First-principles data

Q: What does ωB97M-V//ωB97X-D3(BJ) give for gaseous SiMe2(SMe) (name: (methanethiolato)dimethylsilicon)?
A: The Si(3p) character of the attached electron's orbital at the anion's equilibrium geometry is 60 %, the Si(3s) character of the attached electron's orbital at the anion's equilibrium geometry is 20 %, the C(2p) character of the attached electron's orbital at the anion's equilibrium geometry is 7 %, the H(1s) character of the attached electron's orbital at the anion's equilibrium geometry is 6 % and the r_rms of the extra electron's orbital in the relaxed anion is 1.9 Å.

Task: estimate the ωB97M-V//ωB97X-D3(BJ) result for gaseous SiMe2Br (name: bromodimethylsilicon).
Answer: Si(3p) character of the attached electron's orbital at the anion's equilibrium geometry 50 %, Si(3s) character of the attached electron's orbital at the anion's equilibrium geometry 23 %, Br(4p) character of the attached electron's orbital at the anion's equilibrium geometry 9 %, C(2p) character of the attached electron's orbital at the anion's equilibrium geometry 7 %, H(1s) character of the attached electron's orbital at the anion's equilibrium geometry 6 % and r_rms of the extra electron's orbital in the relaxed anion 2.0 Å